r2SCAN+SOC run on V2Mo (space group I4/mmm), (110) surface, 12.8 Å film finished: theoretical energy gap = 0.00 eV
HSE06 run on Co7Nb2(001) surface (space group C2/m, monoclinic), 17.5 Å thick layer finished: maximum site-projected spin moment = 1.982 μB
PBEsol+DMFT run on Fe8Ta3Mg (space group P3m1, trigonal) finished: max. long-lived d moment (PM state) = 0.619 μB, max. instantaneous d moment = 1.876 μB
SCAN run on TcCs2F6 (space group P-3m1, trigonal) finished: density of states within about 0.4 eV of the Fermi energy = 0.934 states/eV per atom
HSEsol run on Al2In3N3P2 (space group Cm, monoclinic) finished: theoretical energy gap = 0.40 eV
r2SCAN+D3(BJ)-ATM run on Ga2Zn2Y(100) surface (space group I4/mmm, tetragonal), 10.1 Å thick layer (remark: doubtful) finished: density of states within about 0.2 eV of the Fermi energy = 0.488 states/eV per atom
r2SCAN run on stannite HgCu2SiTe4, Sn substitutional on Cu (SnCu), substitution level 1/8 finished: substitution energy = 1.84 eV
WC run on B2 ruthenium aluminide (space group Pm-3m, cubic), Lu substitutional on Ru (LuRu), substitution level 1/16 finished: density of states within about 0.4 eV of the Fermi energy = 0.764 states/eV per atom
HISS run on magnesium orthogermanate (space group Imma, orthorhombic), Ti substitutional on Ge (TiGe), substitution level 1/4 finished: theoretical largest spacing between adjacent energy levels near the Fermi level = 5.630 eV, theoretical ε(lowest unoccupied) − ε(highest occupied) = 5.630 eV; vs observed: Mg2GeO4 (spinel, Fd-3m): optical gap 5.1 eV (film, spectroscopic ellipsometry)
r2SCAN+rVV10 run on PtSnZrS6 (space group Cm, monoclinic), two-dimensional (2D) nanosheet, 2 monolayers finished: valence band maximum below the vacuum level = 6.68 eV
r2SCAN+SOC run on Sr6PtBi2 (space group P-62m), (10-10) surface, 7.6 Å film finished: vacuum work function = 2.56 eV
RS-DDH run on TiAg3F7 (space group R3m, rhombohedral), neutral F interstitial (F_{i}), 33-atom simulation cell finished: theoretical largest spacing between adjacent energy levels near the Fermi level = 2.162 eV, total spin magnetic moment of the cell = 1 μB, maximum site-projected spin moment = 0.237 μB
HISS run on Fe2Al (space group I41/amd), (110) surface, 3.8 Å film finished: magnetization M = 1.96 Bohr magnetons per atom
HSE06 run on GeSi4O10 (space group Cm, monoclinic), F substitutional on O (FO) (site 3 of 7), substitution level 1/20 finished: theoretical largest spacing between adjacent energy levels near the Fermi level = 3.955 eV, theoretical ε(lowest unoccupied) − ε(highest occupied) = 1.413 eV, total spin magnetic moment of the cell = 1 μB, maximum site-projected spin moment = 0.186 μB
DD-r2SCANH run on calcium silicon nitride (space group I-42d, tetragonal), neutral vacancy on the Si sublattice (VSi), 64-atom simulation cell (remark: doubtful) finished: theoretical largest spacing between adjacent energy levels near the Fermi level = 2.461 eV; vs observed: undoped CaSiN2 (orthorhombic, Pbca): optical gap 4.16 eV (approximate value, diffuse reflection spectrum)
v2-sregTM run on In2Ga2BAs5 (space group R3m), (11-20) surface, 8.0 Å film finished: valence band maximum below the vacuum level = 4.98 eV